At the HSE06 level, the Nb–Ba complex (Nb_Hf–Ba_Hf) in baddeleyite-type hafnia (charge -2, spin 1/2, about C1 symmetry, nucleus: Ba with 7 O at 2.37 to 2.59 Å, part of the defect, 3.34 Å from the atom with the most spin) (remark: the sign means little, as η is near 1) shows a quadrupole coupling constant eQV_zz/h of ¹³⁷Ba of -85.9 MHz and a quadrupole asymmetry parameter of 0.93.